DFT results

PBE run on Mo5W2(001) slab [C2/m, No. 12], 5.2 Å slab finished: specific surface energy = 3.21 J/m2
r2SCAN run on AlCuNi(010) slab [Imm2, No. 44], 8.3 Å slab (remark: doubtful: it includes the strain energy of another functional's geometry) finished: specific surface energy = 2.06 J/m2
AM05 run on ordered CoGe0.5Si0.5(001) slab [P2_1, No. 4], 4.5 Å slab (remark: doubtful: it includes the strain energy of another functional's geometry) finished: specific surface energy = 2.31 J/m2
MACE-MPA-0 (machine-learned potential) run on alpha-iron(001) slab, 8.5 Å slab finished: specific surface energy = 2.51 J/m2 [experiment: Fe (δ, Im-3m): mean surface energy 1.91 J/m² (at melting point, in argon, zero creep)]
r2SCAN+D3(BJ)-ATM run on RbSbF6 [R-3], (11-20) surface, 7.7 Å film finished: specific surface energy = 0.19 J/m2
LDA run on cubic indium arsenide(110) slab [F-43m, No. 216], 13.1 Å slab (remark: doubtful: it includes the strain energy of another functional's geometry) finished: specific surface energy = 0.62 J/m2 [experiment: surface energy 0.43 J/m² (single crystal, (110) face, indentation)]
PET-OMat-S (machine-learned potential) run on Co2NiSi6 [I4/mmm], (100) surface, 7.5 Å film finished: specific surface energy = 1.54 J/m2
r2SCAN run on CdZnTe2 [P3m1], (11-20) surface, 6.6 Å film finished: specific surface energy = 0.25 J/m2
PBEsol+D3(BJ) run on GaAlAs2 [Pmc21], (010) surface, 6.9 Å film (remark: doubtful: it includes the strain energy of another functional's geometry) finished: specific surface energy = 0.95 J/m2
PET-OMat-S (machine-learned potential) run on LuCrO3 [Pnma], (100) surface, 8.2 Å film (remark: not the ground state) finished: specific surface energy = 1.62 J/m2
PBEsol run on t-zirconia(100) slab, 7.2 Å slab (remark: doubtful: it includes the strain energy of another functional's geometry) finished: specific surface energy = 1.06 J/m2 [experiment: ZrO2 (tetragonal, P42/nmc): mean surface energy 0.9 J/m² (nanostructure, surface enthalpy, nanocrystalline samples, area from XRD crystallite size, oxide melt solution calorimetry)]
PBE run on tin monosulfide(010) slab [Pnma, No. 62], 4.0 Å slab (remark: doubtful: it includes the strain energy of another functional's geometry) finished: specific surface energy = 0.28 J/m2